Computed values

Crystal  Symmetry  Functional  Formation energy [eV per atom]
Ga3PAs2  C222_1, #20  r²SCAN  -0.48